First-principles data

We ran r2SCAN+rVV10 on Ge-site Ti in Ge4Se3S (P-1) (ordered alloy, Wyckoff 2i, site coordination 1 S + 2 Se, d_avg = 2.53 Å) and found that its nearest-neighbor Ti-S distance (charge state +1) is 2.38 angstrom, its Δr(Ti) from the lattice site, q = +1 is 0.53 angstrom, its nearest-neighbor Ti-S distance (charge state 0) is 2.47 angstrom, its Δr(Ti) from the lattice site, q = 0 is 0.62 angstrom, its nearest-neighbor Ti-S distance (charge state -1) is 2.52 angstrom and its Δr(Ti) from the lattice site, q = -1 is 0.70 angstrom.